GaN3Sc2 (P-3m1, No. 164)
functional: revTPSS
computed direct band gap: 2.021 eV

CHfN2Ti2 (P-3m1, No. 164), vanadium substituting for titanium, 1 in 8
functional: DFT-LDA
DOS near E_F (about ±0.4 eV): 0.328 states/eV per atom

GaRu3 (P6_3/mmc, No. 194), (0001) surface, 10.8 Å film
functional: optB88-vdW
remark: doubtful: it includes the strain energy of another functional's geometry
surface energy: 1.7 J m-2

WMoTe4 (P-6m2), Fe substituting for Mo, 1 in 4
functional: rev-vdW-DF2
lattice parameter a: 3.542 Å
c-axis lattice parameter: 14.01 Å
average bond length at the dopant site (6 nearest neighbors): 2.658 Å
volumetric strain based on volume per atom: -0.164 %

titanium(IV) oxide, (110) film, about 10 Å thick, with S for the outermost O
functional: DFT (PBEsol)
computed energy gap: 0.0 eV

AlAs3GaIn (Imm2, No. 44), (010) surface, 6.2 Å film
functional: DFT (PBE)
computed energy gap: 0.2 eV

SiO2 (P-1), neutral O vacancy (site 2 of 3), 36-atom cell, O-rich
functional: LAK
remark: doubtful: it includes the strain energy of another functional's geometry
ΔE_f: 5.8 eV

TlPb, (11-20) film, about 10 Å thick ({110} on the underlying cubic axes), with Sn for the outermost Pb
functional: DFT (PBEsol)
DOS near E_F (about ±0.2 eV): 0.441 states/eV per atom

Al4BSbAs4 (Imm2)
functional: SevenNet-0 (machine-learned potential)
longitudinal acoustic velocity (polycrystalline average): 5.216 km s⁻¹
polycrystalline transverse sound velocity: 2.749 km s⁻¹
Debye temperature (elastic): 325.3 K

tolbachite (CuCl2) (C2/m)
functional: rSCAN
remark: doubtful: a missing or small moment may come from starting with too little spin, or none
computed energy gap: 0.0 eV

B2 nickel monoaluminide (Pm-3m, No. 221), (110) surface, 12.3 Å film
functional: DFT (PBEsol)
computed energy gap: 0.0 eV
measured: bulk NiAl (CsCl structure, Pm-3m): band gap 0 eV (metallic, no gap)

C5W6 (C2/m, No. 12), (110) surface, 4.4 Å film
functional: DFT-LDA
remark: doubtful: it includes the strain energy of another functional's geometry
surface energy: 3.0 J m-2